Formula & Symmetry & Theory & Result \\
\hline
CaAg6Ge2 & #123 & r2SCAN meta-GGA & DOS within ~0.2 eV of E_F 0.263 states/eV per atom \\
MgSc2Ir & #123 & DFT-LDA & DOS within ~0.2 eV of E_F 0.616 states/eV per atom; ⟨v_F⟩ 3.968 10⁵ m/s \\